Crystal, Space group, Functional, Result
La3ScO, Pm-3m, r2SCAN+rVV10, plasma frequency 4.12 eV; rms Fermi velocity 4.56 ×10⁵ m/s; resistivity times mean free path 13.7 ×10⁻¹⁶ Ω m²
PrAuGe, P63mc, r²SCAN, plasma frequency 2.21 eV; rms Fermi velocity 3.92 ×10⁵ m/s; resistivity times mean free path 49.2 ×10⁻¹⁶ Ω m²; lowest plasma frequency 1.54 eV; highest plasma frequency 2.48 eV; resistivity times mean free path along best axis 40.5 ×10⁻¹⁶ Ω m²
CaScZr2N4, "Imma, no. 74", r²SCAN, plasma frequency 4.69 eV; rms Fermi velocity 8.10 ×10⁵ m/s; resistivity times mean free path 18.2 ×10⁻¹⁶ Ω m²; lowest plasma frequency 4.46 eV; highest plasma frequency 4.82 eV; resistivity times mean free path along best axis 17.4 ×10⁻¹⁶ Ω m²
Ca5Pd2Pt, "I4/mcm, no. 140", r²SCAN, plasma frequency 2.36 eV; rms Fermi velocity 3.12 ×10⁵ m/s; resistivity times mean free path 31.4 ×10⁻¹⁶ Ω m²; lowest plasma frequency 2.17 eV; highest plasma frequency 2.71 eV; resistivity times mean free path along best axis 25.1 ×10⁻¹⁶ Ω m²
LaGdTl6, P4/mmm, r²SCAN, plasma frequency 4.88 eV; rms Fermi velocity 7.15 ×10⁵ m/s; resistivity times mean free path 16.3 ×10⁻¹⁶ Ω m²; lowest plasma frequency 4.81 eV; highest plasma frequency 4.91 eV; resistivity times mean free path along best axis 15.8 ×10⁻¹⁶ Ω m²
BaAgAl6, "P4/mmm, no. 123", r²SCAN, plasma frequency 4.43 eV; rms Fermi velocity 7.53 ×10⁵ m/s; resistivity times mean free path 20.4 ×10⁻¹⁶ Ω m²; lowest plasma frequency 3.10 eV; highest plasma frequency 4.97 eV; resistivity times mean free path along best axis 16.4 ×10⁻¹⁶ Ω m²
Ca8Al, "I4/mmm, no. 139", r²SCAN, plasma frequency 2.95 eV; rms Fermi velocity 4.33 ×10⁵ m/s; resistivity times mean free path 26.8 ×10⁻¹⁶ Ω m²; lowest plasma frequency 2.86 eV; highest plasma frequency 3.11 eV; resistivity times mean free path along best axis 24.9 ×10⁻¹⁶ Ω m²
La3NiSi3, "Imm2, no. 44", r²SCAN, plasma frequency 1.85 eV; rms Fermi velocity 2.21 ×10⁵ m/s; resistivity times mean free path 35.5 ×10⁻¹⁶ Ω m²; lowest plasma frequency 1.01 eV; highest plasma frequency 2.41 eV; resistivity times mean free path along best axis 23.0 ×10⁻¹⁶ Ω m²
RuO3, "P6322, no. 182", r²SCAN, plasma frequency 2.43 eV; rms Fermi velocity 2.75 ×10⁵ m/s; resistivity times mean free path 24.3 ×10⁻¹⁶ Ω m²; lowest plasma frequency 1.96 eV; highest plasma frequency 3.17 eV; resistivity times mean free path along best axis 15.2 ×10⁻¹⁶ Ω m²
MgIn6Sn2, "P-3m1, no. 164", r²SCAN, plasma frequency 5.61 eV; rms Fermi velocity 9.57 ×10⁵ m/s; resistivity times mean free path 16.6 ×10⁻¹⁶ Ω m²; lowest plasma frequency 3.63 eV; highest plasma frequency 6.38 eV; resistivity times mean free path along best axis 13.4 ×10⁻¹⁶ Ω m²
Mo3NiPtN, "P213, no. 198", r²SCAN, plasma frequency 1.42 eV; rms Fermi velocity 2.05 ×10⁵ m/s; resistivity times mean free path 53.2 ×10⁻¹⁶ Ω m²
Mo5N6, "P63/mcm, no. 193", r²SCAN, plasma frequency 1.56 eV; rms Fermi velocity 3.56 ×10⁵ m/s; resistivity times mean free path 76.6 ×10⁻¹⁶ Ω m²; lowest plasma frequency 1.52 eV; highest plasma frequency 1.64 eV; resistivity times mean free path along best axis 73.9 ×10⁻¹⁶ Ω m²
CaYIn4, "Pmmm, no. 47", r²SCAN, plasma frequency 4.65 eV; rms Fermi velocity 6.95 ×10⁵ m/s; resistivity times mean free path 16.6 ×10⁻¹⁶ Ω m²; lowest plasma frequency 4.20 eV; highest plasma frequency 5.26 eV; resistivity times mean free path along best axis 13.5 ×10⁻¹⁶ Ω m²
Pd3CrO6, "Cmmm, no. 65", r²SCAN, plasma frequency 0.37 eV; rms Fermi velocity 1.09 ×10⁵ m/s; resistivity times mean free path 437 ×10⁻¹⁶ Ω m²; lowest plasma frequency 0.29 eV; highest plasma frequency 0.46 eV; resistivity times mean free path along best axis 274 ×10⁻¹⁶ Ω m²
Sc2ZrAl3, Imma, r²SCAN, plasma frequency 3.50 eV; rms Fermi velocity 3.78 ×10⁵ m/s; resistivity times mean free path 16.7 ×10⁻¹⁶ Ω m²; lowest plasma frequency 2.92 eV; highest plasma frequency 3.76 eV; resistivity times mean free path along best axis 13.9 ×10⁻¹⁶ Ω m²
NbMnPd2, P4/mmm, r²SCAN, plasma frequency 4.16 eV; rms Fermi velocity 4.96 ×10⁵ m/s; resistivity times mean free path 15.3 ×10⁻¹⁶ Ω m²; lowest plasma frequency 3.84 eV; highest plasma frequency 4.75 eV; resistivity times mean free path along best axis 12.4 ×10⁻¹⁶ Ω m²
ZrNi12, "I4/mmm, no. 139", r²SCAN, plasma frequency 3.77 eV; rms Fermi velocity 2.29 ×10⁵ m/s; resistivity times mean free path 10.2 ×10⁻¹⁶ Ω m²; lowest plasma frequency 3.56 eV; highest plasma frequency 4.15 eV; resistivity times mean free path along best axis 8.34 ×10⁻¹⁶ Ω m²
Sr3Rh2Ga9, "Immm, no. 71", r²SCAN, plasma frequency 3.33 eV; rms Fermi velocity 4.98 ×10⁵ m/s; resistivity times mean free path 24.0 ×10⁻¹⁶ Ω m²; lowest plasma frequency 2.36 eV; highest plasma frequency 4.12 eV; resistivity times mean free path along best axis 16.3 ×10⁻¹⁶ Ω m²
Hf4CN2, "C2/m, no. 12", r²SCAN, plasma frequency 3.82 eV; rms Fermi velocity 5.52 ×10⁵ m/s; resistivity times mean free path 19.1 ×10⁻¹⁶ Ω m²; lowest plasma frequency 3.44 eV; highest plasma frequency 4.42 eV; resistivity times mean free path along best axis 14.3 ×10⁻¹⁶ Ω m²
Au4In2Ge, P-1, r²SCAN, plasma frequency 4.67 eV; rms Fermi velocity 7.29 ×10⁵ m/s; resistivity times mean free path 17.4 ×10⁻¹⁶ Ω m²; lowest plasma frequency 4.50 eV; highest plasma frequency 4.84 eV; resistivity times mean free path along best axis 16.6 ×10⁻¹⁶ Ω m²
Sr2Pt4InSb3, "P-4m2, no. 115", r²SCAN, plasma frequency 4.55 eV; rms Fermi velocity 6.04 ×10⁵ m/s; resistivity times mean free path 15.1 ×10⁻¹⁶ Ω m²; lowest plasma frequency 3.62 eV; highest plasma frequency 4.95 eV; resistivity times mean free path along best axis 12.7 ×10⁻¹⁶ Ω m²
RhPd6Au, "P4/mmm, no. 123", r²SCAN, plasma frequency 4.89 eV; rms Fermi velocity 3.62 ×10⁵ m/s; resistivity times mean free path 9.61 ×10⁻¹⁶ Ω m²; lowest plasma frequency 4.26 eV; highest plasma frequency 5.18 eV; resistivity times mean free path along best axis 8.41 ×10⁻¹⁶ Ω m²
Ba2PdZn4Si3, "P-4m2, no. 115", r²SCAN, plasma frequency 3.40 eV; rms Fermi velocity 6.09 ×10⁵ m/s; resistivity times mean free path 28.7 ×10⁻¹⁶ Ω m²; lowest plasma frequency 1.64 eV; highest plasma frequency 3.99 eV; resistivity times mean free path along best axis 21.5 ×10⁻¹⁶ Ω m²
YCuAu, "P-6m2, no. 187", r²SCAN, plasma frequency 5.41 eV; rms Fermi velocity 6.64 ×10⁵ m/s; resistivity times mean free path 11.8 ×10⁻¹⁶ Ω m²; lowest plasma frequency 4.32 eV; highest plasma frequency 5.87 eV; resistivity times mean free path along best axis 10.3 ×10⁻¹⁶ Ω m²
Ag2Au2Zn, "C2/c, no. 15", r²SCAN, plasma frequency 7.33 eV; rms Fermi velocity 11.5 ×10⁵ m/s; resistivity times mean free path 10.9 ×10⁻¹⁶ Ω m²; lowest plasma frequency 7.08 eV; highest plasma frequency 7.56 eV; resistivity times mean free path along best axis 10.5 ×10⁻¹⁶ Ω m²
Rh2VSi, "I4/mmm, no. 139", r²SCAN, plasma frequency 3.17 eV; rms Fermi velocity 2.85 ×10⁵ m/s; resistivity times mean free path 17.7 ×10⁻¹⁶ Ω m²; lowest plasma frequency 2.50 eV; highest plasma frequency 4.20 eV; resistivity times mean free path along best axis 12.8 ×10⁻¹⁶ Ω m²
Zr2Ni9Sb, "P4/mmm, no. 123", r²SCAN, plasma frequency 1.94 eV; rms Fermi velocity 2.25 ×10⁵ m/s; resistivity times mean free path 31.4 ×10⁻¹⁶ Ω m²; lowest plasma frequency 1.33 eV; highest plasma frequency 2.18 eV; resistivity times mean free path along best axis 25.3 ×10⁻¹⁶ Ω m²
Ta3VC2As2, P3m1, r²SCAN, plasma frequency 4.59 eV; rms Fermi velocity 5.54 ×10⁵ m/s; resistivity times mean free path 13.4 ×10⁻¹⁶ Ω m²; lowest plasma frequency 4.46 eV; highest plasma frequency 4.84 eV; resistivity times mean free path along best axis 12.8 ×10⁻¹⁶ Ω m²
Sc2MoFe3, "P63/mmc, no. 194", r²SCAN, plasma frequency 2.63 eV; rms Fermi velocity 2.18 ×10⁵ m/s; resistivity times mean free path 17.1 ×10⁻¹⁶ Ω m²; lowest plasma frequency 2.11 eV; highest plasma frequency 2.85 eV; resistivity times mean free path along best axis 15.1 ×10⁻¹⁶ Ω m²
La8Ru2C, "C2/m, no. 12", r²SCAN, plasma frequency 1.99 eV; rms Fermi velocity 2.26 ×10⁵ m/s; resistivity times mean free path 30.7 ×10⁻¹⁶ Ω m²; lowest plasma frequency 1.62 eV; highest plasma frequency 2.52 eV; resistivity times mean free path along best axis 19.9 ×10⁻¹⁶ Ω m²
TiV2Ir9, "P4/mmm, no. 123", r²SCAN, plasma frequency 4.57 eV; rms Fermi velocity 4.94 ×10⁵ m/s; resistivity times mean free path 12.8 ×10⁻¹⁶ Ω m²; lowest plasma frequency 3.77 eV; highest plasma frequency 4.93 eV; resistivity times mean free path along best axis 11.1 ×10⁻¹⁶ Ω m²
CaMnIn4O8, "R3m, no. 160", r2SCAN+U, plasma frequency 0.58 eV; rms Fermi velocity 2.02 ×10⁵ m/s; resistivity times mean free path 457 ×10⁻¹⁶ Ω m²; lowest plasma frequency 0.56 eV; highest plasma frequency 0.61 eV; resistivity times mean free path along best axis 381 ×10⁻¹⁶ Ω m²